Computed values

We ran r²SCAN+rVV10 on Hf2Cs3Cl9 (space group P63/mmc) and found that its magnetic moment per atom is 0.00 μB/atom.
We ran GGA-PBE on CsTe (space group P-62m) and found that its magnetic moment per atom is 0.00 μB/atom.
When LaMnO3 (space group R-3c) is calculated with r²SCAN, the magnetic moment per atom is 0.80 μB/atom.
We ran GGA-PBE on CuCsS (space group Cmcm) and found that its magnetic moment per atom is 0.00 μB/atom.
When PtLi2As2 (space group P21/c) is calculated with r²SCAN+rVV10, the magnetic moment per atom is 0.00 μB/atom.
When MnMgNa2Se4 (space group P21/m) is calculated with r²SCAN (remark: the magnetic order is undecided), the magnetic moment per atom is 0.39 μB/atom.
When MoLiCl4 (space group P2/m) is calculated with r²SCAN+rVV10, the magnetic moment per atom is 0.00 μB/atom.
We ran r²SCAN on MnReSi (space group Pnma) and found that its magnetic moment per atom is 0.00 μB/atom.
When HgTeI6 (space group P1) is calculated with GGA-PBE, the magnetic moment per atom is 0.00 μB/atom.
When Ba3Fe8As8 (space group P4/mmm) is calculated with r²SCAN, the magnetic moment per atom is 0.00 μB/atom.
When BSO4F (space group Cc) is calculated with r²SCAN, the magnetic moment per atom is 0.00 μB/atom.
We ran r²SCAN on barium cerium niobate (Ba2CeNbO6) (space group C2/m) and found that its magnetic moment per atom is 0.10 μB/atom.